Simulation summary

We ran PBEsol on Cd3Mg4SSe6 (space group Cm, no. 8) and found that its volume is 26.5 Å³/atom.
When C18H12P4 (space group P-1, no. 2) is calculated with rVV10, the theoretical smallest direct gap is 0.776 eV.
When BiSe3Te (space group P21/m, no. 11) (at 0.5 GPa) is calculated with HSE06, the density of states within about 0.2 eV of the Fermi level is 0.252 states/eV per atom.
We ran PET-MAD-S 1.6+D3(BJ) (machine-learned potential) on ordered Sc0.6Ga0.4N (space group I-4m2, no. 119) (-1.2% biaxial strain in the (001) plane) and found that its energy relative to the unstrained cell is 2.206 meV/atom and its mean in-plane stress, positive in tension is -2.299 GPa.